Calculated properties

At the DFT (PBEsol) level, cubic CoAu3 (Pm-3m, No. 221) (remark: not the ground state) shows a density of states within about 0.4 eV of the Fermi energy of 1.283 states/eV per atom, a DOS spin polarization near E_F of -74.78 %, a largest single-site spin moment (m_max) of 1.633 μB and an alloy formation energy referenced to the Fm-3m phases of gold and cobalt of 240.5 meV per atom.
According to DFT (r2SCAN), K substituting for La (site 1 of 2) in LaY (P3m1) (7.14% K) has a density of states within about 0.4 eV of the Fermi energy of 1.435 states/eV per atom.
At the DFT (PBEsol) level, a neutral Nb vacancy (V(Nb)) in hexagonal TaNb2N3 (P-6m2, No. 187) (24-atom supercell at +1.5% (0001) epitaxial strain) shows a density of states within about 0.4 eV of the Fermi energy of 0.298 states/eV per atom.
At the DFT (PBE) level, Zn incorporated on the In sublattice (Zn(In)) in hexagonal Nb4InC3 (P63/mmc, No. 194) (25% Zn substitution) shows a density of states within about 0.4 eV of the Fermi energy of 0.283 states/eV per atom.
According to rVV10, trigonal Sn2SbGaTe5 (P3m1, No. 156) has a density of states within about 0.4 eV of the Fermi energy of 0.431 states/eV per atom.
According to DFT (r2SCAN), a neutral O vacancy (V(O)) (next to 2 Nb) in tetragonal Ba2FeNbO6 (P4/mmm, No. 123) (30 atoms/cell) (remark: not the ground state) has a density of states within about 0.4 eV of the Fermi energy of 0.203 states/eV per atom, a DOS spin polarization near E_F of -43.97 %, a total spin moment m_s of the cell of 12.56 μB and a largest single-site spin moment (m_max) of 3.497 μB.
According to revPBE, neutral interstitial C (C(i)) in rhombohedral TiVC2 (R-3m, No. 166) (28 atoms/cell) has a density of states within about 0.4 eV of the Fermi energy of 0.363 states/eV per atom.
At the MS2 level, a neutral N vacancy (site 2 of 2) in TaNbN (Cm) (27-atom cell) shows a density of states within about 0.4 eV of the Fermi energy of 0.456 states/eV per atom.